Calculated properties

Crystal, Symmetry, System, Functional, Remark, Result
CuHP₂O₆, R32, -, PBEsol+D3(BJ), doubtful, density of states within about 0.2 eV of the Fermi level 0.093 states/eV per atom
AsGa₃N₂Sb₂, Cm, -, SCAN, -, density of states within about 0.2 eV of the Fermi level 0.196 states/eV per atom
Ti₃Hf₂C₂N₃, R3m, -2.4% biaxial strain in the (0001) plane, DFT (PBE), -, "density of states within about 0.2 eV of the Fermi level 0.276 states/eV per atom; energy relative to the unstrained cell 22.68 meV/atom; mean in-plane stress, positive in tension -14.27 GPa"
Ga₃N₂Sb, P3m1, +2.25% biaxial strain in the (0001) plane, DFT (LDA), "doubtful: the k-mesh, or the interpolation on it, may be too coarse", density of states within about 0.2 eV of the Fermi level 0.187 states/eV per atom
TaTiN, P4/nmm, +0.5% biaxial strain in the (100) plane, DFT (PBE), -, density of states within about 0.2 eV of the Fermi level 0.968 states/eV per atom
In4P2NSb, R3m, -, DFT (r2SCAN), -, density of states within about 0.2 eV of the Fermi level 0.107 states/eV per atom
WC-type MoP, -, -, DFT (PBE), -, density of states within about 0.2 eV of the Fermi level 0.406 states/eV per atom; mean Fermi velocity 6.004 10⁵ m/s; shear modulus (Hill average) 135.3 GPa; Young's modulus (Hill average) 336.5 GPa; elastic constant C11 339.1 GPa; elastic constant C12 119.4 GPa
Ti₂TaNbN₄, R3m, +1.6% biaxial strain in the (0001) plane, DFT (LDA), -, density of states within about 0.2 eV of the Fermi level 0.439 states/eV per atom
RhCo, Pm3̄m, -, DFT (PBEsol), -, density of states within about 0.2 eV of the Fermi level 1.525 states/eV per atom; mean Fermi velocity 2.969 10⁵ m/s; spin polarisation near the Fermi level -73.11 %; largest spin moment on one atom 2.148 μB
SnHgSe2, P4/mmm, at 1.5 GPa, DFT (PBE), -, density of states within about 0.2 eV of the Fermi level 0.261 states/eV per atom; mean Fermi velocity 7.679 10⁵ m/s
W₂Mo₃N₅, P6̄m2, +1.6% biaxial strain in the (0001) plane, DFT (r2SCAN), doubtful, density of states within about 0.2 eV of the Fermi level 0.584 states/eV per atom
PdHg₂Zn, Pmm2, -1.5% biaxial strain in the (001) plane, optB88-vdW, -, "density of states within about 0.2 eV of the Fermi level 0.370 states/eV per atom; mean in-plane stress, positive in tension -1.234 GPa"
ZrAg₅Sn₂, Pmm2, -1% biaxial strain in the (100) plane, DFT (LDA), -, "density of states within about 0.2 eV of the Fermi level 0.421 states/eV per atom; energy relative to the unstrained cell 2.047 meV/atom; mean in-plane stress, positive in tension -1.883 GPa"
hcp Cu, P6₃/mmc, -, DFT (PBE), -, density of states within about 0.2 eV of the Fermi level 0.323 states/eV per atom; mean Fermi velocity 9.960 10⁵ m/s
TiTaSi₂, P6̄m2, -, DFT (PBE), -, density of states within about 0.2 eV of the Fermi level 0.415 states/eV per atom; mean Fermi velocity 6.645 10⁵ m/s
CdSn3Se4, P4mm, -, r2SCAN+rVV10, doubtful, density of states within about 0.2 eV of the Fermi level 0.176 states/eV per atom
TiW, Cmmm, -0.8% biaxial strain in the (010) plane, DFT (PBE), -, "density of states within about 0.2 eV of the Fermi level 1.373 states/eV per atom; mean Fermi velocity 4.041 10⁵ m/s; energy relative to the unstrained cell 2.280 meV/atom; mean in-plane stress, positive in tension -2.415 GPa"
LuAuGe, P6₃mc, +1% uniaxial strain along [0001], optB88-vdW, doubtful, density of states within about 0.2 eV of the Fermi level 0.151 states/eV per atom
rhombohedral Sb, R3̄m, -1% uniaxial strain along [11-20], DFT (PBE), "doubtful: the average over energy may be far from the value at the Fermi level itself, and can even change the other way", density of states within about 0.2 eV of the Fermi level 0.069 states/eV per atom
Cu₂NiSn, Pm, +4.5% shear strain between [001] and [010], LDA (VWN), -, density of states within about 0.2 eV of the Fermi level 0.431 states/eV per atom
AlBNAs, P3m1, -, MS2, -, density of states within about 0.2 eV of the Fermi level 0.098 states/eV per atom
MgSi₃, P6̄m2, -, DFT (PBE), -, density of states within about 0.2 eV of the Fermi level 0.431 states/eV per atom
PtNiSi, F-43m, -3% biaxial strain in the (110) plane, DFT (PBEsol), -, "density of states within about 0.2 eV of the Fermi level 0.453 states/eV per atom; mean Fermi velocity 6.084 10⁵ m/s; mean in-plane stress, positive in tension -9.219 GPa"
BiVS₄, P6̄m2, -2.4% uniaxial strain along [1-100], DFT (LDA), -, density of states within about 0.2 eV of the Fermi level 0.701 states/eV per atom; spin polarisation near the Fermi level -28.10 %; largest spin moment on one atom 0.783 μB
PtNiTe₂, R3m, +2.25% biaxial strain in the (0001) plane, r2SCAN+rVV10, -, density of states within about 0.2 eV of the Fermi level 0.509 states/eV per atom; mean Fermi velocity 7.082 10⁵ m/s
ScTiCo4, F-43m, on the lattice of ScZrCo4, DFT (r2SCAN), doubtful, density of states within about 0.2 eV of the Fermi level 0.818 states/eV per atom; spin polarisation near the Fermi level -25.61 %; largest spin moment on one atom 1.431 μB
TiAlN2, R3m, -, rev-vdW-DF2, -, density of states within about 0.2 eV of the Fermi level 0.478 states/eV per atom; mean Fermi velocity 2.382 10⁵ m/s
CoGe₂, I4/mmm, -, DFT (PBEsol), -, density of states within about 0.2 eV of the Fermi level 0.572 states/eV per atom; mean Fermi velocity 4.972 10⁵ m/s; energy relative to the Cmce structure 346.0 meV/atom
Ba₄Bi₂PN, Amm2, -, DFT (r2SCAN), doubtful, density of states within about 0.2 eV of the Fermi level 0.425 states/eV per atom
AuCu₃Sn₄, C2/m, +1.6% biaxial strain in the (001) plane, rev-vdW-DF2, -, density of states within about 0.2 eV of the Fermi level 0.327 states/eV per atom
β-tin Ge, -, -, MS2, -, density of states within about 0.2 eV of the Fermi level 0.381 states/eV per atom; mean Fermi velocity 13.86 10⁵ m/s
CaF2-type CoSi₂, -, -, DFT (r2SCAN), -, density of states within about 0.2 eV of the Fermi level 0.320 states/eV per atom; mean Fermi velocity 7.998 10⁵ m/s